Simulation summary

1. MgCdSe2 (space group P-4m2), -1.2% biaxial strain in the (001) plane: DFT (r2SCAN) strain component in the direction normal to (001) 1.712 %
2. Cu₂Co₂PtNi (space group P4/mmm), -0.5% isotropic strain within the (001) plane: DFT (r2SCAN) strain component in the direction normal to (001) 0.686 %
3. Li₂TlAlSe₄ (space group I4̄), -1% isotropic strain within the (001) plane: DFT (r2SCAN) strain component in the direction normal to (001) 1.198 %
4. Mg₂Zn₃O₅ (space group I4̄m2), -2% isotropic strain within the (001) plane: DFT (r2SCAN) strain component in the direction normal to (001) 2.880 %